Computed values

## Ti₂N (dititanium nitride) in P4₂/mnm, one Br atom captured by the Ti monovacancy, Br coordination: 4 N + 5 Ti
RPBE on rescaled r2SCAN geometries results
remark: not checked against measurements
vacancy trapping energy of interstitial bromine neglecting zero-point energy (positive when trapping is favorable): 3.38 eV
vacancy trap binding energy for the bromine interstitial (attraction positive, r2SCAN ZPVE included): 3.38 eV

## ZrN in Fm-3m, Br trapped at a vacancy of N, Br next to 6 Zr and 12 N
r2SCAN results
remark: not checked against measurements; the small cell strains the interstitial, raising its energy
vacancy trapping energy of interstitial bromine neglecting zero-point energy (positive when trapping is favorable): 5.89 eV
binding energy Eb between the vacancy and the Br interstitial (zero-point vibrations included, positive if binding is favourable): 5.89 eV

## TaN in P-62m, Br trapped at a vacancy of Ta, the lowest of the inequivalent Ta sites, Br next to 6 N and 1 Ta
RPBE on rescaled r2SCAN geometries results
remark: not checked against measurements; the small cell strains the interstitial, raising its energy; includes the vacancy's move to another kind of site
vacancy trapping energy of interstitial bromine neglecting zero-point energy (positive when trapping is favorable): 4.52 eV
vacancy trap binding energy for the bromine interstitial (attraction positive, r2SCAN ZPVE included): 4.54 eV